[r2SCAN meta-GGA] Ag3Ca2Mg (space group P-3m1, #164), (10-10) surface plane, 13.0 Å film: E_surf = 0.77 J/m²
[HISS] Ga2HfPt4Y (space group P-6m2, #187), (11-20) surface plane, 4.3 Å film (remark: doubtful: it includes the strain energy of another functional's geometry): E_surf = 1.68 J/m²
[HSE06 hybrid DFT] Nb6PdTa5 (space group Immm, #71), (001) surface plane, 20.6 Å film (remark: doubtful: it includes the strain energy of another functional's geometry): E_surf = 2.76 J/m²
[SevenNet-l3i5 (machine-learned potential)] BaPtTe (space group P6_3/mmc, #194), (11-20) surface plane, 9.2 Å film: E_surf = 0.42 J/m²
[r2SCAN meta-GGA] Br6Cs2Np (space group Fm-3m, #225), (111) surface plane, 12.7 Å film (remark: doubtful: it includes the strain energy of another functional's geometry): E_surf = -0.06 J/m²
[DFT (PBEsol)] AgInS3Ti (space group Cmcm, #63), (010) surface plane, 7.6 Å film: E_surf = 0.48 J/m²
[HSE12s] AgHf6Sb2 (space group P-62m, #189), (10-10) surface plane, 13.3 Å film (remark: doubtful: it includes the strain energy of another functional's geometry): E_surf = 1.78 J/m²
[PET-OMat-S+D3(BJ) (machine-learned potential)] roterbärite (BiCuPdSe3), (001) surface plane, 20.0 Å film: E_surf = 0.51 J/m²
[PET-OMat-S (machine-learned potential)] IrPd3Pt4 (space group I4/mmm, #139), (100) surface plane, 9.7 Å film: E_surf = 1.88 J/m²
[DFT-LDA] CN2Na2 (space group C2/m, #12), (010) surface plane, 19.8 Å film (remark: doubtful: it includes the strain energy of another functional's geometry): E_surf = 0.45 J/m²
[MACE-MPA-0 (machine-learned potential)] AgAl6CuNi2 (space group P3m1, #156), (11-20) surface plane, 6.2 Å film: E_surf = 1.16 J/m²
[SevenNet-l3i5 (machine-learned potential)] CCrGeMn2 (space group I4/mcm, #140), (100) surface plane, 10.4 Å film: E_surf = 1.69 J/m²
[BEEF-vdW] CuScSe2 (space group C2/m, #12), (110) surface plane, 11.1 Å film (remark: doubtful: it includes the strain energy of another functional's geometry): E_surf = 0.54 J/m²
[PET-OMat-S (machine-learned potential)] Mg3La (space group P63/mmc), (0001) surface, 10.5 Å film: E_surf = 0.71 J/m²
[HSEsol] PtSnTe (space group Pca2_1, #29), (100) surface plane, 6.5 Å film (remark: doubtful: it includes the strain energy of another functional's geometry): E_surf = 0.80 J/m²
[DFT-LDA] K2O5S2 (space group P2_1/m, #11), (010) surface plane, 9.2 Å film (remark: doubtful: it includes the strain energy of another functional's geometry): E_surf = 0.35 J/m²
[HSE06 hybrid DFT] CoCu2Sc3 (space group Cmmm, #65), (010) surface plane, 20.2 Å film (remark: doubtful: it includes the strain energy of another functional's geometry): E_surf = 1.26 J/m²
[r2SCAN meta-GGA] AsNSr2Zn (space group P2_1/m, #11), (010) surface plane, 6.0 Å film: E_surf = 1.03 J/m²
[r2SCAN+SOC] Bi2LaY (space group R-3m, #166), (11-20) surface plane, 11.3 Å film: E_surf = 0.99 J/m²
[DFT (PBEsol)] AlCsTe2 (space group I4/mcm, #140), (100) surface plane, 13.5 Å film: E_surf = 0.18 J/m²
[DFT (PBEsol)] RhPt3 (space group Pm-3m), (111) surface, 6.7 Å film: E_surf = 2.05 J/m²
[PET-OMat-S (machine-learned potential)] F6IrLi (space group R-3, #148), (10-10) surface plane, 4.5 Å film: E_surf = 0.14 J/m²
[r2SCAN meta-GGA] CsSmS2 (space group R-3m), (11-20) surface, 4.2 Å film: E_surf = 0.42 J/m²
[vdW-DF-cx] LuNiAl2 (space group Cmcm), (001) surface, 16.9 Å film (remark: doubtful: it includes the strain energy of another functional's geometry): E_surf = 2.10 J/m²